First-principles data

| Formula | Symmetry | Case | Theory | Remark | Result |
|---|---|---|---|---|---|
| MgHg4Te5 | I-4m2 | - | DFT-PBEsol | doubtful | average κL at 300 K 1.126 W/m·K; κph(300 K) perpendicular to the c axis 1.258 W/m·K; average lattice thermal conductivity of the isotopically pure crystal at 300 K 1.130 W/m·K |
| Ni2Sc2Ge | Immm, no. 71 | +3% biaxial strain in the (010) plane, other dimensions held | DFT-HSE06 | - | theoretical bandgap energy 0.00 eV |
| Al5InN4P2 | R3, no. 146 | - | rev-vdW-DF2 | - | electron effective mass m* 0.25 m_0 |
| CaMgIn | P4/nmm | - | r2SCAN+SOC | - | theoretical bandgap energy 0.00 eV |